Calculated properties

With transition-state theory on rev-vdW-DF2//r2SCAN+rVV10, we obtain for the reaction [C2H5S]* + Ru(EtCp)2 → EtCp* + [C2H5S]Ru(EtCp) (Ru(EtCp)2 = bis(ethylcyclopentadienyl)ruthenium) at a full inhibitor layer of diethyl sulfide (bound by Et2S → C2H5S* + C2H5*; 2.2 per nm²) on pristine TiN(100) (1.78 nm² slab cell, gas phase at 10 Pa) (remark: not checked against measurements; an unconfirmed saddle; the product can fall back, so it assumes a further step that takes 1 s; the separated products may be too high; with estimated vibrations) a lg(r<sub>net</sub> / s⁻¹) per site, competing pathways excluded, T = 150 °C of -22.8, a lg(r<sub>net</sub> / s⁻¹) per site, competing pathways excluded, T = 250 °C of -20.6 and a lg(r<sub>net</sub> / s⁻¹) per site, competing pathways excluded, T = 350 °C of -16.9.
With transition-state theory on optB88-vdW//r2SCAN+rVV10, we obtain for the reaction [C4H10Si]H* + Ru(EtCp)2 → [C4H10Si]Ru(EtCp)* + EtCpH (Ru(EtCp)2 = bis(ethylcyclopentadienyl)ruthenium) at a full inhibitor layer of butylsilane (bound by SiH3(nBu) → SiC4H11* + ½ H2; 6.1 per nm²) on clean Cu(111) (1.48 nm² slab cell, gas phase at 10 Pa) (remark: not checked against measurements; from a constrained structure, not a true saddle; the final products' energy is unknown; with estimated vibrations) a lg(r<sub>net</sub> / s⁻¹) per site, competing pathways excluded, T = 150 °C of -114.4, a lg(r<sub>net</sub> / s⁻¹) per site, competing pathways excluded, T = 250 °C of -92.7 and a lg(r<sub>net</sub> / s⁻¹) per site, competing pathways excluded, T = 350 °C of -77.8.
Calculations on tris(methylcyclopentadienyl)yttrium adsorbed on a full inhibitor layer of aniline (bound by aniline + OH* → C6H6N* + H2O; 4.2 per nm²) on amorphous HfO2 with 6.7 OH per nm² (1.19 nm² cell) with transition-state theory on ωB97M-V//r2SCAN+rVV10 (remark: not checked against measurements; one patch of a glass that a learned potential made; with estimated vibrations) yield a k<sub>B</sub> T² d ln k<sub>des</sub>/dT for molecular desorption at 250 °C of 0.91 eV, a 150 °C rate constant for desorption as the intact molecule, as log10(k/s⁻¹) of 7.4, a 250 °C rate constant for desorption as the intact molecule, as log10(k/s⁻¹) of 9.5 and a 350 °C rate constant for desorption as the intact molecule, as log10(k/s⁻¹) of 10.9.
With transition-state theory on rev-vdW-DF2//r2SCAN+rVV10, we obtain for MoCl5 adsorbed on a full inhibitor layer of FC6H4NH2 (bound by FC6H4NH2 → C6H5NF* + ½ H2; 2.7 per nm²) on clean W(110) (surface cell area 1.48 nm²) (remark: not checked against measurements; each molecule is taken to wait as the bound ion; it binds more strongly between the inhibitors; the adsorbed precursor is ionized, so this holds only at about one per cell; with estimated vibrations) a k<sub>B</sub> T² d ln k<sub>des</sub>/dT for molecular desorption at 400 °C of 1.26 eV, a 250 °C rate constant for desorption as the intact molecule, as log10(k/s⁻¹) of 4.7, a 400 °C rate constant for desorption as the intact molecule, as log10(k/s⁻¹) of 7.4 and a 550 °C rate constant for desorption as the intact molecule, as log10(k/s⁻¹) of 9.1.